Computed values

formula & symmetry & case & method & remark & result \\
\hline
TaN & P-62m & cleavage on the (11-20) plane, ε-phase structure, cut between atomic planes 1.58 Å apart, with N outermost on one side and Ta on the other & r2SCAN+rVV10 on r2SCAN geometries & not checked against measurements; r2SCAN probably overstates the clean faces' magnetism & unrelaxed cleavage energy (total for both faces) 7.18 J/m2; ideal cleavage strength (rigid separation, estimated at the opening where the r2SCAN stress peaks) 58.1 GPa \\
neutral aqueous hydrolysis of Si(OH)3–N(CH3)SiH3 (a cluster mimicking SiCN) at the Si–N bond & - & 3 further explicit waters, in pure water, associative path & ωB97M-V/SMD//B3LYP-D4 & this method missed its lab check & Gibbs free energy of association of the separated reactants into the reactant complex at 25 °C 12.4 kJ mol⁻¹; G_rel of the intermediate (adduct, 25 °C, separated reactants as reference) 77.6 kJ mol⁻¹; ΔG_TS2 (Si-N breaking + 3 H transfers, T = 25 °C, relative to the free reactants) 80.6 kJ mol⁻¹; Gibbs energy ΔG of the post-reactive complex relative to the reactants at infinite separation (25 °C) -21.9 kJ mol⁻¹ \\
diamond-cubic Ge & - & tin–lithium complex (Sn_Ge–Li_i), at the measured lattice, charge +1, atom: Ge with 3 Ge at 2.43 to 2.47 Å, 1 Li at 2.56 Å and 1 Sn at 2.63 Å, 2.6 Å from the defect & r2SCAN ΔSCF & such values missed their lab check; one k-point can split like atoms by about 0.3 eV & Ge 2p core-level binding energy shift from the defect-free crystal 0.24 eV; initial-state contribution to the Ge 2p core-level shift relative to the perfect crystal 0.29 eV; screening contribution to the Ge 2p binding-energy shift with respect to the pristine crystal -0.05 eV \\
Langmuir–Hinshelwood step cyclo[CCHCHCHCHCH](a) + O(a) → cyclo[CCCHCHCHCH](a) + OH(a) over Ir(100) & - & - & optB88-vdW//rev-vdW-DF2 & not checked against measurements & ΔEr (each adsorbed species calculated separately) -0.35 eV \\